orthorhombic Mn2Ni5Pt [Pmmm, no. 47] by PBEsol → longest distance from Pt to its first shell of neighbours 2.578 Å
orthorhombic Fe2NiPt [Pmmm, no. 47], biaxial ε∥ = +0.8%, (010) plane by PBEsol → longest distance from Pt to its first shell of neighbours 2.630 Å, strain normal to the (010) plane -0.880 %
PtPdAu2 [P2/m], +1.5% uniaxial strain along [001] by PBE → longest distance from Pt to its first shell of neighbours 2.894 Å, mean transverse strain -0.531 %
monoclinic Co2NiPdPt2 [C2/m, no. 12], biaxial ε∥ = -1%, (001) plane by PBE → longest distance from Pt to its first shell of neighbours 2.699 Å, strain normal to the (001) plane 0.953 %
Pt7NiGe3Si5 [Pm], -1.2% biaxial strain in the (001) plane by PBEsol → longest distance from Pt to its first shell of neighbours 3.076 Å, strain normal to the (001) plane 1.423 %
Fe2CoPt3Ni2 [Pmm2] by PBEsol → longest distance from Pt to its first shell of neighbours 2.644 Å
orthorhombic Pt3Ta [Pmmn, no. 59], biaxial ε∥ = -1%, (001) plane by r2SCAN → longest distance from Pt to its first shell of neighbours 2.864 Å, strain normal to the (001) plane 0.948 %
orthorhombic LaPt4Si4Y [Cmmm, no. 65], -0.5% uniaxial strain parallel to [100] by r2SCAN → longest distance from Pt to its first shell of neighbours 2.742 Å, mean transverse strain 0.217 %